Simulation summary

Task: estimate the hybrid DFT (HSE06) result for substitutional F on the O site (F<sub>O</sub>) (site 2 of 4) in VZrO<sub>4</sub> in C2/m (F doping level: 6.25%).
Answer: lattice constant a 12.74 Å, lattice constant b 3.862 Å, lattice constant c 6.715 Å, mean distance from the doped site to its nearest neighbour 2.008 Å and change in volume per atom 0.857 %

Q: What does DFT (r2SCAN) give for Cu<sub>8</sub>AuNi<sub>2</sub> in C2/m?
A: The lattice constant a is 13.08 Å, the lattice constant b is 3.602 Å, the lattice constant c is 5.715 Å, the density is 10.51 g/cm³, the mean distance to the nearest neighbour is 2.480 Å and the β of the conventional cell is 105.1 °.

Task: estimate the DFT (r2SCAN) result for Cu<sub>2</sub>C<sub>3</sub>S<sub>3</sub> in P-1.
Answer: lattice constant a 3.885 Å, lattice constant b 8.235 Å and lattice constant c 8.319 Å

Q: What does r²SCAN+D3(BJ) give for Sn substituting for Bi (site 2 of 4) in α-BiI in C2/m (6.25% Sn)?
A: The lattice constant a is 14.62 Å, the lattice constant b is 4.396 Å, the lattice constant c is 20.30 Å, the mean distance from the doped site to its 3 nearest neighbours is 2.958 Å and the change in volume per atom is 0.039 %.